Computed values

## pyrochlore Y2V2O7
r2SCAN results
density of states within about 0.4 eV of the Fermi energy: 0.231 states/eV per atom
DOS spin polarization near EF: 99.96 %
highest spin magnetic moment among all atomic sites: 0.898 μ_B

## AgAu3Cu2Sn2 [Pm, No. 6], neutral missing Cu atom (VCu) (next to 1 Ag, 3 Au, 2 Cu and 4 Sn), relative to the pure elements, supercell of 32 atoms
PET-MAD-S 1.6 (machine-learned potential) results
E_form: 0.2 eV